At the r²SCAN level, GePtU(011) (space group Imm2, orthorhombic) (top layer Ge, then U) shows a work function φ of 4.11 eV.
According to r²SCAN, Nb4S8Ti(0001) (space group P6_3/mmc, hexagonal) (top layer half a layer of Ti, then 4 S) has a work function φ of 3.82 eV.
According to r²SCAN, the (10-14) surface of Ba6Ga5O (space group R-3c) (ending in half a plane of Ba over Ba and 2 Ga) has a work function φ of 2.37 eV.
At the r²SCAN level, the (100) surface of Sr2AgCuO4 (space group P4/mmm) (ending in half a plane of SrAg over 2 O) shows a work function φ of 2.44 eV.
According to r²SCAN, Cu4Lu3Si4(100) (space group Immm, orthorhombic) (top layer Cu4Lu3Si4, then Cu4Lu3Si4) has a work function φ of 4.24 eV.
At the r²SCAN level, Nb4S8V(10-10) (space group P6_3/mmc, hexagonal) (top layer half a layer of Nb, then 2 S) shows a work function φ of 4.16 eV.
According to r²SCAN, Ag4Cu3F10(103) (space group I4/mmm, tetragonal) (top layer Ag, then F) has a work function φ of 5.45 eV.
At the r²SCAN level, IrNb2Ta(100) (space group P4_2/mmc, tetragonal) (top layer half a layer of Nb, then Ta2Ir) shows a work function φ of 4.21 eV.
According to r2SCAN+rVV10, 1T-HfTe2(0001) (top layer Te, then Hf) has a work function φ of 4.89 eV.
According to r²SCAN, the (0001) surface of Zr5AlSb3 (space group P63/mcm) (ending in half a plane of Zr2Al over Zr3Sb3) has a work function φ of 3.47 eV.
At the r²SCAN level, MnPd4(110) (space group I4/m, tetragonal) (top layer half a layer of Pd, then Mn) shows a work function φ of 4.27 eV.
At the r²SCAN level, the (101) surface of Fe7Zn (space group I4/mmm) (ending in half a plane of Zn over Fe) shows a work function φ of 4.28 eV.
At the r²SCAN level, AlNi4Zr5(100) (space group P4/m, tetragonal) (top layer half a layer of Zr, then Ni) shows a work function φ of 3.93 eV.
At the r²SCAN level, the (010) surface of W2C (space group Pbcn) (ending in W2C over W2C) shows a work function φ of 4.34 eV. Experiment gives W2C (phase not stated) a work function of 4.58 eV (Richardson value, A = 190 A/cm2K2, thermionic emission).
At the r²SCAN level, the (0001) surface of TiCrAs (space group P-62m) (ending in Ti3As over Cr3As2) shows a work function φ of 3.49 eV.
At the r²SCAN level, the (0001) surface of La3YAl8 (space group P3m1) (ending in La over 3 Al) shows a work function φ of 1.75 eV.
According to r²SCAN, the (001) surface of La2Mg4RhIr (space group Amm2) (ending in half a plane of La over La and 2 Mg) has a work function φ of 2.64 eV.
According to r²SCAN, zircon-type CrO4Y(100) (top layer O, then YCrO2) has a work function φ of 5.06 eV.
At the r²SCAN level, the (110) surface of Lu2Ru2O7 (space group Fd-3m) (ending in half a plane of O over half a plane of LuRu, half a plane of O and LuRuO3) shows a work function φ of 4.50 eV.
According to r²SCAN, Au4Ho(110) (space group I4/m, tetragonal) (top layer Au, then Au and Ho) has a work function φ of 4.80 eV.
According to r²SCAN, rock-salt CTa(100) (space group Fm-3m, cubic) (top layer CTa, then CTa) has a work function φ of 3.59 eV. Experimentally, CTa (Fm-3m) has a work function of 3.93 eV (298 K).
At the r²SCAN level, In9Ni4Pr11(100) (space group Cmmm, orthorhombic) (top layer 2 In (out of Ni2In2), then 2 Pr, Pr, 2 Ni (out of Ni2In2) and 2 In) shows a work function φ of 3.53 eV.
At the r²SCAN level, BaMn3O12P3(110) (space group Imma, orthorhombic) (top layer half a layer of Mn, then O) shows a work function φ of 4.87 eV.
According to r²SCAN, NaCl-type SSc(111) (top layer Sc, then S) has a work function φ of 4.03 eV.